{"compound": "Al-doped Σ9 (221)[1-10] symmetric tilt grain boundary of fcc Cu", "system": "replacing copper 3.4 Å from the grain-boundary plane, one solute atom for every 0.77 nm²", "method": "DFT-r2SCAN", "remark": "this method missed its lab check", "energy change on moving the solute from a substitutional site in bulk Cu to the segregation site [eV]": 0.04}